| Formula | Symmetry | Method | Result |
|---|---|---|---|
| rutile-type CaBr2 | P42/mnm | HSE06 | calculated band gap 5.8 eV |
| Hf$_{3}$IrZn$_{2}$ | P$\bar{3}$m1, trigonal | r2SCAN | mean Hf Bader volume 14.7 Å³; mean Ir Bader volume 26.5 Å³; mean Zn Bader volume 17.4 Å³ |
| Ca2Ni2Sn | Immm | r2SCAN | ρλ product along the least favorable axis 34.5 ×10⁻¹⁶ Ω m² |
| Zn$_{2}$Sn | Cmcm, orthorhombic | r2SCAN | total DOS at the Fermi energy calculated with SOC 0.31 per eV per atom |
| KCdP | P4/nmm, tetragonal | r2SCAN+rVV10 | m$_{e}$* (∥ ab) 0.15 mₑ; electron effective mass along [001] 0.19 mₑ |
| Cd$_{3}$TeS$_{2}$ | Fdd2, orthorhombic | r2SCAN+rVV10 | S 3p PDOS per atom integrated over occupied states 5.2; VBM-referenced center of mass of the occupied S 3p partial DOS -2.46 eV |
| Ba$_{2}$AgGaS$_{4}$ | P2$_{1}$/c, monoclinic | r2SCAN+rVV10 | C11 109 GPa; C12 28.8 GPa; C13 41.4 GPa; C22 57.7 GPa; C23 39.9 GPa; C33 83.6 GPa |
| La$_{2}$Ir$_{3}$CuSi$_{4}$ | P$\bar{4}$m2, tetragonal | r2SCAN | C11 222 GPa; C12 116 GPa; C13 127 GPa; C33 232 GPa; C44 74.3 GPa; C66 16.7 GPa |
| Sr$_{2}$In$_{7}$Ge | P$\bar{4}$m2, tetragonal | r2SCAN | plasma frequency 3.92 eV; rms Fermi velocity ⟨v_F²⟩^(1/2) 8.15 ×10⁵ m/s; bulk resistivity × electron mean free path 28.7 ×10⁻¹⁶ Ω m²; lowest free-carrier plasma energy 1.55 eV; maximum plasma frequency 4.68 eV; figure of merit ρλ along the optimal transport axis 20.6 ×10⁻¹⁶ Ω m² |
| antiperovskite Sc$_{3}$PbB | - | r2SCAN | CIELAB lightness 75; CIELAB a* 1; color parameter b* -3; CIE 1976 a,b chroma 3 |
| FeNiAl2 | P4/mmm | r2SCAN | Fe 3d PDOS per atom integrated over occupied states 7.1; Fe 3d-band center vs. E$_{F}$ (occupied states) -1.69 eV; Ni 3d PDOS per atom integrated over occupied states 9.0; Ni 3d-band center vs. E$_{F}$ (occupied states) -2.14 eV; Al 3p PDOS per atom integrated over occupied states 2.4; Al 3p-band center vs. E$_{F}$ (occupied states) -4.08 eV |
| Ca$_{3}$CoMnO$_{6}$ | C2/c, monoclinic | r2SCAN+U | first-order pressure coefficient of the electronic gap 8.2 meV/GPa; calculated slope of E$_{g}$ versus the natural logarithm of volume -1.11 eV; calculated slope of the minimum direct gap vs. ln(V/V$_{0}$) -1.26 eV; relative change in magnetic moment per unit volumetric strain, (dM/M)/(dV/V) 0.26; bulk modulus 135 GPa |
| NiSbF | Pmn2$_{1}$, orthorhombic | r2SCAN | volume 17 Å³/atom |
| Pa$_{2}$NpO$_{6}$ | P$\bar{3}$m1, trigonal | r2SCAN+U | volume 14 Å³/atom |
| Rh5Zn2Sn | I4/mmm | r2SCAN | mean Rh Bader volume 15.7 Å³; mean Zn Bader volume 10.7 Å³; mean Sn Bader volume 13.9 Å³ |
| Ac4CoCl5 | Immm | HSE06 | calculated band gap 0.1 eV |
| LiMo6Cl13 | P-1 | r2SCAN+U shifted to the HSE06 gap | threshold energy for direct absorption of 1 per micrometer 3.65 eV; calculated excess of the optical onset over the energy gap 0.02 eV; threshold energy for direct absorption of 10 per micrometer 3.71 eV; direct absorption coefficient at 589 nm 0.00 per μm; ideal solar cell efficiency η (thickness L = 0.5 μm, direct absorption) 0.7 % |
| Ca$_{2}$Mg$_{2}$Al$_{15}$ | R$\bar{3}$m, rhombohedral | r2SCAN | ρλ product along the least favorable axis 14.6 ×10⁻¹⁶ Ω m² |
| K$_{3}$Cu$_{2}$Br$_{7}$ | I4/mmm, tetragonal | r2SCAN+U+rVV10 | mean Bader effective charge Q$_{B}$ of K 0.86 e; mean Bader effective charge Q$_{B}$ of Cu 0.72 e; mean Bader effective charge Q$_{B}$ of Br -0.58 e |
| Ni$_{2}$RhCu | I4/mmm, tetragonal | r2SCAN | ρλ product along the least favorable axis 11.9 ×10⁻¹⁶ Ω m²; current spin polarisation P 19 % |
| Cs$_{2}$NaRhBr$_{6}$ | P$\bar{3}$m1, trigonal | HSE06 | calculated minimum vertical gap between the valence and conduction bands 2.99 eV; calculated electronic band gap E$_{g}$ with SOC included 2.90 eV |
| Ga$_{2}$GeTe$_{4}$ | I$\bar{4}$, tetragonal | r2SCAN+rVV10 | distance to the convex hull 109 meV atom⁻¹; cohesive energy 3.06 eV atom⁻¹; mass per unit volume 5.20 g/cm^3; E$_{form}$ (SOC) -0.177 eV atom⁻¹ |
| TlFeIrO$_{6}$ | P312, trigonal | r2SCAN+U | m$_{e}$* (∥ ab) 1.5 mₑ; electron effective mass along [001] 2.9 mₑ |
| RhTiTe$_{4}$ | C2/m, monoclinic | r2SCAN+rVV10 | total DOS at the Fermi energy calculated with SOC 0.40 per eV per atom |